DFT results

formula, symmetry, case, theory, remark, calculated band gap [eV], measured
LiYSe2, R-3m, -, DD-r2SCANH with spin-orbit coupling, -, 2.70, -
YAG (yttrium aluminum garnet), -, -, HSE, -, 6.25, band gap 6.5 eV
SiCH2Br2, #9, -, HSE, -, 6.02, -
beta-disodium disulfide, -, -, DD-RSH-CAM, -, 3.51, -
wollastonite (calcium metasilicate), #2, -, HSE, -, 6.66, -
Bi3IBr, #12, -, HSE, -, 0.92, -
potassium pentafluorodistannate(II) (KSn2F5), #139, start: r²SCAN, GW (G0W0@r2SCAN), -, 5.56, -
Be4CuAs3, #73, -, HSE, -, 1.15, -
AuBa3, #63, -, GGA-PBEsol, -, 0.00, -
hexagonal PbPt, -, -, r²SCAN, -, 0.00, -
SmKTe2, #166, -, DD-RSH-CAM, 4f levels left out, 2.23, -
AlBaNaH6, #216, -, GW (G0W0@r2SCAN), -, 5.07, -